DFT results

With r2SCAN+rVV10, we obtain for Ba5Se4Br (Immm) an average Ba Bader charge of 1.37 e, an average Se Bader charge of -1.49 e and an average Br Bader charge of -0.90 e.
Calculations on PdCuNaF6 (P42nm) with r2SCAN yield a local magnetic moment on Cu of 0.85 Bohr magnetons.
With r2SCAN+U, we obtain for CrK2CsF6 (P21/c) a total magnetic moment per atom of 0.30 μ_B/atom.
Calculations on Ca3Ge2N2 (P21/m) with r2SCAN yield an ε_2^inter(0.5 eV) of 2.7, an ε_2^inter(0.75 eV) of 2.5, an ε_2^inter(1 eV) of 0.31, an ε_2^inter(1.25 eV) of 1.0, an ε_2^inter(1.5 eV) of 1.8 and an ε_2^inter(2 eV) of 2.6.
With r2SCAN, we obtain for AlCoSc4 (F-43m) an occupation n_3d per Sc atom of 1.9, an occupied Sc 3d band center relative to the Fermi level of -1.27 eV, an occupation n_3d per Co atom of 8.0, an occupied Co 3d band center relative to the Fermi level of -1.63 eV, an occupation n_3p per Al atom of 2.7 and an occupied Al 3p band center relative to the Fermi level of -2.33 eV.
With r2SCAN+rVV10, we obtain for Bi3Ca2Ba2 (C2/m) a rigidity modulus of 15.4 GPa, a Young's modulus of 39.1 GPa, a Poisson's ratio of 0.27, a density ρ of 5.80 g/cm3, a bulk modulus under hydrostatic loading of 26.5 GPa and a universal anisotropy index A^U of 1.0.
With r2SCAN+rVV10, we obtain for C32H16GeI2N8 (P-1) an occupation n_2p per N atom of 3.5, a normalized first moment of the occupied N 2p projected density of states about the VBM of -5.08 eV, an occupation n_1s per H atom of 0.7, a normalized first moment of the occupied H 1s projected density of states about the VBM of -6.27 eV, an occupation n_5p per I atom of 5.4 and a normalized first moment of the occupied I 5p projected density of states about the VBM of -1.17 eV.
Calculations on Zn7Rh3 (C2/m) with r2SCAN yield an ε_2^inter(0.5 eV) of 49, an ε_2^inter(0.75 eV) of 32, an ε_2^inter(1 eV) of 32, an ε_2^inter(1.25 eV) of 27, an ε_2^inter(1.5 eV) of 22 and an ε_2^inter(2 eV) of 13.